{"compound": "K₂NiO₂ (110) surface", "space_group": "I4/mmm", "system": "11.1 Å thick film", "method": "HSE", "valence band maximum below the vacuum level [eV]": 5.08}
{"compound": "Ti5Ir3", "space_group": "P4/mmm", "method": "r²SCAN", "a-axis lattice constant [angstrom]": 3.073, "c lattice constant [angstrom]": 12.83}
{"compound": "chalcopyrite CGSe (110) surface", "system": "7.9 Å thick film", "method": "HSEsol", "calculated band gap [eV]": 2.08, "experiment": "bulk CuGaSe2 (chalcopyrite, I-42d): band gap 1.63 eV (298 K)"}
{"compound": "SrLaRu₂Si₂", "space_group": "P4mm", "system": "neutral La-site vacancy (V_La), pure-element reservoirs, 24-atom supercell", "method": "HSE", "remark": "doubtful: it includes the strain energy of another functional's geometry", "E_form [eV]": 2.81}